{"formula": "cubic perovskite potassium zinc trifluoride", "case": "holes in the valence band", "xc": "r2SCAN + spin-orbit coupling", "Seebeck coefficient (1e+18 cm⁻³ doping, 300 K) [uV/K]": 723, "Seebeck coefficient (1e+19 cm⁻³ doping, 300 K) [uV/K]": 524, "Seebeck coefficient (1e+20 cm⁻³ doping, 300 K) [uV/K]": 326, "Seebeck coefficient (1e+21 cm⁻³ doping, 300 K) [uV/K]": 130}
{"formula": "AgGa2AsSe2", "sg": "I-4m2", "case": "holes", "xc": "r2SCAN + spin-orbit coupling", "remark": "The undoped crystal's own electrons and holes change the coefficient by 10 μV/K or more up to 10¹⁹ per cm³ at 600 K and up to 10¹⁹ at 900 K, and the second set's often at heavier doping and lower temperature too. Those values, of which some even have their sign reversed, hang on the gap, and on giving electrons and holes the same relaxation time. r2SCAN usually makes a gap too narrow. HSE06 gives these bands a gap of 0.84 eV", "Seebeck coefficient (1e+18 cm⁻³ doping, 300 K) [uV/K]": 466, "Seebeck coefficient (1e+19 cm⁻³ doping, 300 K) [uV/K]": 291, "Seebeck coefficient (1e+20 cm⁻³ doping, 300 K) [uV/K]": 154, "Seebeck coefficient (1e+21 cm⁻³ doping, 300 K) [uV/K]": 60}
{"formula": "BaTi(PO4)2", "sg": "C2/m", "case": "holes", "xc": "HSE06 + spin-orbit coupling", "Seebeck coefficient (1e+18 cm⁻³ doping, 300 K) [uV/K]": 689, "Seebeck coefficient (1e+19 cm⁻³ doping, 300 K) [uV/K]": 491, "Seebeck coefficient (1e+20 cm⁻³ doping, 300 K) [uV/K]": 295, "Seebeck coefficient (1e+21 cm⁻³ doping, 300 K) [uV/K]": 114}
{"formula": "ZnBeS2", "sg": "Cm", "case": "holes in the valence band", "xc": "r2SCAN + spin-orbit coupling", "Seebeck coefficient (1e+18 cm⁻³ doping, 300 K) [uV/K]": 487, "Seebeck coefficient (1e+19 cm⁻³ doping, 300 K) [uV/K]": 292, "Seebeck coefficient (1e+20 cm⁻³ doping, 300 K) [uV/K]": 124, "Seebeck coefficient (1e+21 cm⁻³ doping, 300 K) [uV/K]": 63}
{"formula": "Ca2Ni3O8", "sg": "C2/m", "case": "holes in the valence band", "xc": "r2SCAN+U + spin-orbit coupling", "remark": "The undoped crystal's own electrons and holes change the coefficient by 10 μV/K or more up to 10¹⁹ per cm³ at 900 K, and the second set's often at heavier doping and lower temperature too. Those values hang on the gap, and on giving electrons and holes the same relaxation time. HSE06 gives these bands a gap of 2.47 eV", "Seebeck coefficient (1e+18 cm⁻³ doping, 300 K) [uV/K]": 691, "Seebeck coefficient (1e+19 cm⁻³ doping, 300 K) [uV/K]": 493, "Seebeck coefficient (1e+20 cm⁻³ doping, 300 K) [uV/K]": 294, "Seebeck coefficient (1e+21 cm⁻³ doping, 300 K) [uV/K]": 102}
{"formula": "Pb4Zr3TiO12 (PZT 75/25)", "sg": "P1", "case": "holes in the valence band", "xc": "HSE06 + spin-orbit coupling", "Seebeck coefficient (1e+18 cm⁻³ doping, 300 K) [uV/K]": 541, "Seebeck coefficient (1e+19 cm⁻³ doping, 300 K) [uV/K]": 348, "Seebeck coefficient (1e+20 cm⁻³ doping, 300 K) [uV/K]": 179, "Seebeck coefficient (1e+21 cm⁻³ doping, 300 K) [uV/K]": 52}
{"formula": "Te", "sg": "R-3", "case": "holes", "xc": "r2SCAN + spin-orbit coupling", "remark": "The undoped crystal's own electrons and holes change the coefficient by 10 μV/K or more up to 10¹⁸ per cm³ at 600 K and up to 10²⁰ at 900 K, and the second set's often at heavier doping and lower temperature too. Those values hang on the gap, and on giving electrons and holes the same relaxation time. r2SCAN usually makes a gap too narrow. HSE06 gives these bands a gap of 0.77 eV", "Seebeck coefficient (1e+18 cm⁻³ doping, 300 K) [uV/K]": 554, "Seebeck coefficient (1e+19 cm⁻³ doping, 300 K) [uV/K]": 360, "Seebeck coefficient (1e+20 cm⁻³ doping, 300 K) [uV/K]": 191, "Seebeck coefficient (1e+21 cm⁻³ doping, 300 K) [uV/K]": 73}
{"formula": "shortite Na2Ca2(CO3)3", "case": "holes in the valence band", "xc": "HSE06 + spin-orbit coupling", "Seebeck coefficient (1e+18 cm⁻³ doping, 300 K) [uV/K]": 646, "Seebeck coefficient (1e+19 cm⁻³ doping, 300 K) [uV/K]": 448, "Seebeck coefficient (1e+20 cm⁻³ doping, 300 K) [uV/K]": 255, "Seebeck coefficient (1e+21 cm⁻³ doping, 300 K) [uV/K]": 94}